Computed values

## CuAgSc2S3Te (Cm)
r2SCAN results
remark: doubtful
electron band mass: 0.97 m_0

## AgSnAs (R$\bar{3}$m, no. 166)
HSE06 results
theoretical band gap E$_{g}$: 0.0 eV

## Ca$_{4}$ZnO$_{5}$ (I4, no. 79), (001) in-plane biaxial strain of +1.5%
HSE06 results
mean atomic volume: 13 A^3/atom

## Ru$_{4}$Cu$_{5}$Al$_{3}$ (P3m1, no. 156)
r2SCAN+rVV10 results
remark: doubtful: it includes the strain energy of another functional's geometry
formation energy: -0.1 eV/atom

## Zr$_{2}$MnPt$_{9}$ (P4/mmm, no. 123)
HSE06 results
net spin moment: 0.5 μB/atom

## NpN (Fm$\bar{3}$m, no. 225)
r2SCAN results
density of states within about 0.2 eV of the Fermi energy: 0.754 states/eV per atom
mean Fermi velocity ⟨v$_{F}$⟩: 2.563 10⁵ m/s
spin polarization P close to the Fermi level: 56.46 %
largest atomic spin magnetic moment: 3.090 Bohr magnetons
experiment: ordered moment = 1.4 μB (for Np)

## Sn$_{2}$Pb$_{2}$GeSTe$_{4}$ (Imm2, no. 44), (001) in-plane biaxial strain of +1%
HSE06@PBE results
theoretical band gap E$_{g}$: 0.9 eV

## La$_{8}$Pt$_{2}$Se$_{2}$TeS$_{3}$ (C2/m, no. 12), -2.25% equibiaxial strain in (100), other strain components zero
MVS results
density of states within about 0.4 eV of the Fermi energy: 0.575 states/eV per atom

## Ga$_{3}$AlN$_{2}$Sb$_{2}$ (Pm, no. 6)
PET-OMat-S (machine-learned potential) results
remark: without LO-TO splitting
highest Γ-point phonon frequency: 678 cm^-1

## Ti$_{4}$AlC$_{2}$Se (P$\bar{6}$m2, no. 187)
PBEsol results
density of states within about 0.2 eV of the Fermi energy: 0.261 states/eV per atom

## Ru (Fm$\bar{3}$m, no. 225), (111) in-plane biaxial strain of +0.5%
rSCAN results
density of states within about 0.2 eV of the Fermi energy: 1.056 states/eV per atom
mean Fermi velocity ⟨v$_{F}$⟩: 7.016 10⁵ m/s
strain energy: 1.444 meV/atom
mean biaxial stress (tension positive): 3.532 GPa

## Cd$_{3}$SeTe$_{2}$ (I4/mmm, no. 139), at p = 3 GPa
BEEF-vdW results
theoretical band gap E$_{g}$: 0.0 eV